DFT results

[PBEsol ΔSCF on r2SCAN+rVV10 geometries] clean monoclinic HfO2(-111) surface, F atom (bonded to Xe, and to Hf of the surface) of intact adsorbed XeF2, at a coverage of 0.76/nm² (remark: its lab check passed, but had no case like this; at best metastable, as a reacted form is lower; less sure, as electrons probably drifted into a level that the hole pulls down): core-level F 1s binding energy (from the vacuum level of the adsorbate-free surface, calibrated to one measured line) = 690.91 eV